Computed values

| Crystal | Case | Functional | Remark | ΔG‡(80 °C, largest rise from reactants or any earlier minimum) [kJ/mol] | log10 of the Eyring rate constant per bond (s⁻¹) at 80 °C and 1 M preassociated etchant |
|---|---|---|---|---|---|
| the aqueous cleavage of the Si-O bond of SiF3-OSiF3 (a cluster model of SiO2) by HF with H3O⁺ | 3 further explicit waters, etchant at 1 mol/L, its parts already together, associative path | ωB97M-V/SMD//B3LYP-D4 | this method missed its lab check; the change with temperature is unreliable; rough, as its top isn't a saddle | 42.4 | 6.6 |